First-principles data

When the aqueous species Fe(C2H8N2)(H2O)4²⁺ (octahedral, quintet, ligand bound by 2 amine N; ligand, in any protonation state: ethylenediamine) is calculated with B3LYP-D4/C-PCM with no outer waters, the Fe–N(amine) distance is 2.186 Å, the shortest Fe–O(aqua) bond length is 2.166 Å and the longest Fe–OH2 bond length is 2.192 Å.